3C-carborundum (space group F-43m, No. 216), substitutional Hf impurity at the C site, charge state 0, optimized geometry with off-center Hf, similar to an interstitial-vacancy complex by r2SCAN + T-matrix and Boltzmann transport (remark: this method missed its lab check; may not be converged in the phonon mesh; rough, as it's largely extrapolated to long waves) → lattice thermal conductivity at 300 K (1e21 defects/cm³) 34.4 W/(m K)
IGZO (space group R3m, No. 160), substitutional Ti impurity at the Zn site, ordered structure, +2 charge state, defect concentration 1×10²⁰ cm⁻³, electron-phonon scattering neglected by HSE06 (partly with r2SCAN force constants) + T-matrix and Boltzmann transport (remark: the same calculation in r2SCAN missed its lab check on dopants that give free carriers; the defect's scattering is probably a little low; the real, disordered material conducts heat much less well) → lattice thermal conductivity at 300 K (perpendicular to c) 23.9 W/(m K), lattice thermal conductivity at 300 K (along c) 17.0 W/(m K)
alpha-Al2O3 (space group R-3c), H on O's site, charge -1, H relaxed off the site, like an interstitial beside a vacancy, no free-carrier scattering, 1e20 defects/cm³, averaged over directions by PBEsol (partly with r2SCAN force constants) + T-matrix and Boltzmann transport (remark: the same calculation in r2SCAN missed its lab check on dopants that give free carriers; the defect's scattering is probably a little low) → lattice thermal conductivity at 300 K (free paths limited by boundaries to 20 nm) 10.5 W/(m K), lattice thermal conductivity at 300 K (free paths limited by boundaries to 100 nm) 16.3 W/(m K), lattice thermal conductivity at 300 K (free paths limited by boundaries to 1000 nm) 23.4 W/(m K)
beta-gallium sesquioxide, interstitial Cu atom, charge state +1, free-carrier scattering neglected, defect concentration 1 × 10²⁰ cm⁻³, directionally averaged by r2SCAN + T-matrix and Boltzmann transport (remark: this method missed its lab check on dopants that give free carriers; the defect's scattering is probably a little low) → lattice thermal conductivity at 300 K (free paths limited by boundaries to 20 nm) 5.38 W/(m K), lattice thermal conductivity at 300 K (free paths limited by boundaries to 100 nm) 8.43 W/(m K), lattice thermal conductivity at 300 K (free paths limited by boundaries to 1000 nm) 12.6 W/(m K)
gallium mononitride, substitutional Ba impurity at the Ga site, charge state -1, free-carrier scattering neglected, defect concentration 1 × 10²⁰ cm⁻³, directionally averaged by r2SCAN + T-matrix and Boltzmann transport (remark: this method missed its lab check on dopants that give free carriers) → lattice thermal conductivity at 300 K (with only the defect's mass change) 146 W/(m K)
wurtzite AlN (space group P63mc), vacancy on N's site, charge +1, no free-carrier scattering, 1e20 defects/cm³, averaged over directions by HSE06 (partly with r2SCAN force constants) + T-matrix and Boltzmann transport (remark: the same calculation in r2SCAN missed its lab check on dopants that give free carriers; the defect's scattering is probably a little low; a lower structure may have been missed; this charge state may not be the stable one) → lattice thermal conductivity at 300 K (free paths limited by boundaries to 20 nm) 29.0 W/(m K), lattice thermal conductivity at 300 K (free paths limited by boundaries to 100 nm) 60.2 W/(m K), lattice thermal conductivity at 300 K (free paths limited by boundaries to 1000 nm) 109 W/(m K)
carbon (space group Fd-3m, No. 227), substitutional Ba dopant, N_defect = 1E+20 cm-3, zero defect charge by r2SCAN + T-matrix and Boltzmann transport (remark: this method missed its lab check) → lattice thermal conductivity at 300 K (with only the defect's mass change) 513 W/(m K), lattice thermal conductivity at 300 K (with only the defect's force-constant change) 734 W/(m K)